Simulation summary

## W2MoTiSi5 in Cm, No. 8
PBEsol results
E_f: -0.39 eV/atom

## TaSrSe2 in P-6m2, No. 187
PBEsol results
E_f: -0.71 eV/atom

## Li2FeRh2C2 in Pbam, No. 55
PBE results
E_f: 0.07 eV/atom

## ScB3N4 in Imm2, No. 44
optB88-vdW results
E_f: -0.64 eV/atom

## α-Si3N4, (0001) biaxial strain, ε = +1%
MACE-MPA-0 (machine-learned potential) results
total energy per atom referenced to zero strain: 3.151 meV atom⁻¹
⟨σ∥⟩ (tension positive): 4.709 GPa

## TiWAl in P-6m2
EAM (force field) results
remark: without LO-TO splitting
maximum zone-center phonon frequency (no LO-TO splitting): 253 1/cm

## Co2AlPb2 in P-3m1
MACE-MPA-0 (machine-learned potential) results
remark: doubtful: it relaxed to a cell whose proportions differ from the given one's by over 8%
cell volume per atom: 20.8 Å^3/atom

## Ti2SeTe3 in P21/m
optB88-vdW results
cell volume per atom: 27.5 Å^3/atom